compound	symmetry	system	theory	remark	result
F₆HHgLi₂	C2/m	neutral interstitial Li (Liᵢ), 30-atom cell, μi = μi(pure element)	vdW-DF2	doubtful: it includes the strain energy of another functional's geometry	formation energy -5.2 eV
RaGaAs	P3m1	neutral As-on-Ga antisite, 27-atom cell, from the pure elements	PET-MAD-S 1.6 (machine-learned potential)	-	formation energy 0.0 eV
Ti3B4	C2/m	Ga substituting for B (3-fold site), 1 in 20	SOGGA	-	density of states within about 0.4 eV of the Fermi level 0.400 states/eV per atom
ScZn₂ (112̄0)	P6/mmm	8.6 Å thick	DFT (PBEsol)	-	surface energy 1.7 J/m2